First-principles data

* perovskite NaTaO3, (111) film at 0% biaxial strain, space group Pnma, pseudocubic axes a ≤ b ≤ c, single domain at 0 K and fixed strain: DFT (PBEsol) (remark: the same calculation in r2SCAN+rVV10 missed its lab check; functionals give different space groups; the soft mode is very sensitive to the pseudopotentials) average total (electronic + ionic) dielectric constant 164, static dielectric constant εs normal to the film plane 150, a-axis static dielectric constant 157, total (electronic + ionic) dielectric constant along b 157, static relative permittivity along the c axis 179
* Ce-substituted perovskite BaZrO3 (1 Ce on Zr sites per 8 formula units), unstressed R-3 cell, pseudocubic setting a ≤ b ≤ c, monodomain, constant strain, 0 K: r2SCAN+rVV10 with PBEsol's Born charges and ε∞ (remark: this method missed its lab check) average total (electronic + ionic) dielectric constant 47.8, a-axis static dielectric constant 47.8, total (electronic + ionic) dielectric constant along b 47.8, static relative permittivity along the c axis 47.8
* P21/c Hf0.5Zr0.5O2 co-doped with 6.25% La on the cation sublattice and 3.12% Cl on the anion sublattice, fully relaxed, single Hf15Zr15La2O62Cl2 SQS: DFT-LDA tr(ε^S)/3 (static, relative) 19.4, smallest principal component of the clamped static dielectric tensor 16.4, median principal value of the static relative permittivity tensor, constant strain 20.2, largest principal static dielectric constant at fixed strain 21.6
* vacancy-compensated Sc-doped ZrO2 (monoclinic, P21/c) with 12.5% Sc on cation sites and 3.12% vacancies on O sites, epitaxially strained to the (111) plane of the polar phase at +2% biaxial strain, in its own lowest-energy orientation, single Zr28Sc4O62 SQS: DFT (PBEsol) (remark: not checked against measurements) tr(ε^S)/3 (static, relative) 21.4, static permittivity normal to the film at fixed strain, with its long axis at about 55° to the film's normal, its twofold axis at about 55° to the film's normal and the normal within its obtuse angle 22.5, one third of the trace of the optical dielectric tensor 5.34, smallest principal component of the clamped static dielectric tensor 18.4, median principal value of the static relative permittivity tensor, constant strain 22.8, largest principal static dielectric constant at fixed strain 23.0